Simulation summary

formula & system & theory & remark & result \\
\hline
a-HfO$_2$ with F coverage of 6.7 nm⁻² & Cl atom (bonded to Hf of the surface) of reacted HCl (split into Cl (on Hf) and H (on O)), adsorption density 0.84 nm⁻² & HSE06 ΔSCF on r2SCAN+rVV10 geometries & not checked against measurements; one small patch, and a learned potential made the glass; the surface is metastable, as it has a lower form; other products may be lower & Cl 2p3/2 core-electron binding energy shift (ΔCEBE) relative to Cl bound to H in an isolated HCl molecule -4.03 eV \\
bare Pt(111) & Cl atom (bonded to Hf) of intact adsorbed HfCl4, coverage 0.94 per nm² & PBEsol ΔSCF on r2SCAN+rVV10 geometries & not checked against measurements; a charge-transfer final state, so the main line may lie higher & ΔBE(Cl 2p3/2) vs. Cl bonded to Hf in HfCl$_4$(g) (adsorbate-free surface work function Φ added) -2.22 eV \\